Calculated properties

harmonic transition-state theory on optB88-vdW//rev-vdW-DF2 gives the reaction Rh(acac)3* → Rh(acac)2* + acac* on Rh(211) precovered with 11.2 B per nm² (1.78 nm² cell, acac: acetylacetonate) (remark: the same calculation in rev-vdW-DF2 missed its lab check on clean surfaces' barriers; the surface itself rearranges; DFT didn't follow the whole path; may be too fast, as any rise to the separated fragments isn't counted) a log10 of the forward rate coefficient in s⁻¹ at 200 °C of 1.3, a log10 of the forward rate coefficient in s⁻¹ at 300 °C of 3.5 and a log10 of the forward rate coefficient in s⁻¹ at 400 °C of 5.0.

harmonic transition-state theory on optB88-vdW//rev-vdW-DF2 gives the reaction HCHO* → HCO* + H* on Ir(111) precovered with 1.9 hfac per nm² (1.61 nm² cell, hfac: hexafluoroacetylacetonate) (remark: the same calculation in rev-vdW-DF2 missed its lab check on clean surfaces' barriers; the saddle is mainly another motion than the bond's breaking) a log10 of the forward rate coefficient in s⁻¹ at 200 °C of 10.4, a log10 of the forward rate coefficient in s⁻¹ at 300 °C of 10.9, a log10 of the forward rate coefficient in s⁻¹ at 400 °C of 11.2 and a log10 of the reverse rate constant in s⁻¹ at 300 °C, per site at unit coverages of 4.8.

harmonic transition-state theory on optB88-vdW//rev-vdW-DF2 gives Al(CH3CH(CH2)CH3)(Cp)* → Al(CH3CH(CH2)CH3)* + (Cp)* at the Al-terminated NiAl(100) surface (remark: the same calculation in rev-vdW-DF2 missed its lab check on barriers; an adsorbate's ring lies on the surface, and has nearly left its metal; no saddle, as the path falls straight to the products) a log10 of the forward rate coefficient in s⁻¹ at 200 °C of 9.4, a log10 of the forward rate coefficient in s⁻¹ at 300 °C of 10.2 and a log10 of the forward rate coefficient in s⁻¹ at 400 °C of 10.7.

harmonic transition-state theory on optB88-vdW//rev-vdW-DF2 predicts that the reaction Ru(PhEt)(chd)* → Ru(cyclo[C(CH2CH2)CHCHCHCHCH])(chd)* + H* on Ru(10-15) precovered with 5.9 O per nm² (1.69 nm² cell, PhEt: ethylbenzene, chd: 1,3-cyclohexadiene) (remark: the same calculation in rev-vdW-DF2 missed its lab check on clean surfaces' barriers; a bond is so stretched that an adsorbate may be little more than its pieces; the layer rearranges into a higher form than its reference, and a lower one may exist; the search may have missed a lower arrangement of the layer; may be too fast, as any rise to the separated fragments isn't counted) has a log10 of the forward rate coefficient in s⁻¹ at 200 °C of 5.6, a log10 of the forward rate coefficient in s⁻¹ at 300 °C of 6.8 and a log10 of the forward rate coefficient in s⁻¹ at 400 °C of 7.6.